DFT results

We ran DFT-LDA on Cu8SnSi (space group P4/m) (remark: doubtful) and found that its density of electronic states g(E) within roughly 0.4 eV on either side of the Fermi level is 0.261 states/eV per atom. When Ba2EuCaMg2 (space group I4/mmm) is calculated with MACE-MPA-0 (machine-learned potential) (remark: not the ground state), the E$_{form}$ is -0.02 eV/atom.